Simulation summary

We ran DFT (PBEsol) on a (100) slab of orthorhombic GdTiO3 (5.6 Å thick layer) and found that its surface energy is 1.30 J/m2.
When a (110) slab of Pb5S4Se [#87] (13.3 Å thick layer) is calculated with r2SCAN meta-GGA, the surface energy is 0.31 J/m2.
When a (010) slab of BaSr4O5 [#12] (5.5 Å thick layer) is calculated with MACE-MPA-0 (machine-learned potential), the surface energy is 1.11 J/m2.
We ran PET-OMat-S (machine-learned potential) on a (100) slab of UMn4P2 [#136] (3.5 Å thick layer) and found that its surface energy is 2.26 J/m2.
We ran r2SCAN meta-GGA on the (010) surface of Hf3P [Cmcm] (15.4 Å film) and found that its surface energy is 2.05 J/m2.
We ran DFT (PBEsol) on the (10-10) surface of Li2TeF6 [P-31m] (13.1 Å film) and found that its surface energy is 0.26 J/m2.
We ran r2SCAN meta-GGA on a (101) slab of Co5InAl4 [#123] (11.1 Å thick layer) (remark: doubtful) and found that its surface energy is 2.16 J/m2.
When a (11-20) slab of TlGeSbBr6 [#149] (3.6 Å thick layer) is calculated with r2SCAN+SOC (remark: doubtful: it includes the strain energy of another functional's geometry), the surface energy is 0.12 J/m2.
When a (101) slab of ZrW4Mo5 [#123] (6.2 Å thick layer) is calculated with HISS (remark: doubtful: it includes the strain energy of another functional's geometry), the surface energy is 3.84 J/m2.
When a (010) slab of PbSnS2 [#12] (12.3 Å thick layer) is calculated with DFT (PBEsol) (remark: doubtful: the cells may differ in a second way, such as a distortion that only some of them made, so their differences needn't come from the stated change), the surface energy is 0.33 J/m2.
When a (010) slab of TiRu3P2 [#26] (20.4 Å thick layer) is calculated with r2SCAN meta-GGA, the surface energy is 2.33 J/m2.
We ran r2SCAN meta-GGA on a (110) slab of Zr2Pd2AlSb [#122] (8.8 Å thick layer) and found that its surface energy is 1.79 J/m2.
We ran PET-OMat-S (machine-learned potential) on a (100) slab of MoSn5 [#140] (7.1 Å thick layer) and found that its surface energy is 0.59 J/m2.
We ran mBEEF on the (001) surface of TiIrGe [Pnma] (7.3 Å film) (remark: doubtful: it includes the strain energy of another functional's geometry) and found that its surface energy is 2.27 J/m2.
We ran HSE06 hybrid DFT on a (11-20) slab of Cs5CuSb2 [#166] (6.3 Å thick layer) and found that its surface energy is 0.14 J/m2.
When a (111) slab of Rb2MnI6 [#225] (6.4 Å thick layer) is calculated with DFT (PBEsol), the surface energy is 0.07 J/m2.